Computed values

crystal & system & theory & remark & electron transfer from the lower layer to the upper [×10¹² cm⁻²] \\
\hline
a bilayer of H-MoSTe (S-Mo-Te from the bottom) on H-MoSTe (Te-Mo-S from the bottom) in AbA BcB stacking & sites lettered from the bottom, anions in capitals & r2SCAN+rVV10 & not checked against measurements & 2.65 \\